Calculated properties

## silanol-terminated SiO₂ (α-cristobalite, (101) face) with 4.9 single ≡Si–OH sites per nm², C atom (in CHMnO2; bonded to H and 2 O) of the adsorbed product of the step O-Mn(EtCp)* + HCOOH → O-Mn(O2CH)* + EtCpH (earlier: Mn(EtCp)2 binds at O-H and loses EtCp as EtCpH), coverage = 0.61/nm2
r²SCAN on r²SCAN+rVV10 geometries results
remark: the product may have lower forms; less sure, as electrons probably drifted into a level that the hole pulls down
C Bader charge (core-hole state, incl. hole charge): 0.51 e
adsorbate Bader electron gain in the core-hole state (overstates charge transfer): 0.22